Calculated properties

HSE predicts that the complex formed by a Ge-on-Al substitution and a Zn-on-Al substitution (Ge_Al–Zn_Al) in wurtzite aluminum nitride (P63mc) (charge +1, spin 1/2, about C1 symmetry, nucleus: Al with 4 N at 1.86 to 1.90 Å, 1.9 Å from the atom with the most spin) has a ²⁷Al nuclear quadrupole coupling constant (NQCC) of -3.99 MHz, a quadrupole asymmetry parameter of 0.63, a spin-up minus spin-down electron count in the atom's Voronoi cell of -0.001 electrons, a s-projected spin magnetization within the atom's PAW sphere of -0.003 electrons, a Np↑ − Np↓ in the atom's PAW sphere of -0.004 electrons and a d contribution to the site's PAW-sphere spin magnetisation of 0.004 electrons.
PBEsol on HSE06 geometries gives the complex formed by a Mg-on-Al substitution and a Zr-on-Al substitution (Mg_Al–Zr_Al) in sapphire (aluminum oxide) (charge +1, spin 1/2, about C1 symmetry, nucleus: Al with 6 O at 1.81 to 2.01 Å, 1.84 Å from the atom with the most spin) a ²⁷Al nuclear quadrupole coupling constant (NQCC) of -3.99 MHz and a spin-up minus spin-down electron count in the atom's Voronoi cell of -0.004 electrons.